Crystal & Space group & Case & Theory & Remark & Result \\
\hline
tetragonal GeO4Zr & I4_1/a & (001) surface, 5.3 Å slab & HSE06@PBE & - & computed smallest direct gap 5.463 eV \\
W2GeSi3 & Amm2 & - & DFT-r2SCAN & doubtful & density of states within about 0.2 eV of the Fermi level 0.082 states/eV per atom \\
HfSn3Se8 & P2/m & sheet, 1 layer & PBE+D3(BJ) & - & mean distance to the nearest neighbour 2.707 Å; height between the outermost atoms 3.244 Å; lattice constant a 3.793 Å; lattice constant b 13.25 Å \\
trigonal CuS2Zn & P3m1 & (11-20) surface, 7.5 Å slab & DFT-PBE & - & density of states within about 0.2 eV of the Fermi level 0.479 states/eV per atom \\
In2Ga4ScAlO12 & P1 & - & DFT-r2SCAN & doubtful: it includes the strain energy of another functional's geometry & energy of mixing from InGa2AlO6 and InGa2ScO6 in the Cm structure 1.491 meV/atom \\
orthorhombic AsGaInN & Pmc2_1 & - & PET-OMat-S (machine-learned potential) & - & formation energy -0.03 eV/atom \\
berndtite (S2Sn) & P-3m1 & - & PBE+D3(BJ) & - & mean electron effective mass 0.39 m_e \\
orthorhombic HfNTi & Cmmm & - & r²SCAN+SOC & - & density of states within about 0.4 eV of the Fermi level 0.432 states/eV per atom \\
2H-SSeW & - & 2D sheet, 3-layer & DFT (LDA) & doubtful & electron affinity 3.64 eV \\
orthorhombic FeHfSi & Pnma & (010) surface, 7.9 Å slab & DFT-r2SCAN & doubtful & work function 4.46 eV \\
ZrMoSi & Fmmm & - & DFT-PBE & without LO-TO splitting & highest zone-center phonon frequency 424 cm-1 \\
orthorhombic Cl2Zn & - & (100) surface, 6.4 Å slab & DFT-PBEsol & - & ionization energy 7.42 eV \\